DFT results

SbSe3Si [R-3, No. 148], 2D sheet, 2L / HSE06+D3 / mean distance to the nearest neighbour 2.401 Å / height between the outermost atoms 10.59 Å / mean spacing of the layers 6.939 Å
TaAu5 [Amm2], (010) surface, 7.0 Å film / GGA-PBEsol / mean distance to the nearest neighbour 2.708 Å / distance between the film's outermost nuclei 5.682 Å / shortest distance between two atoms 2.499 Å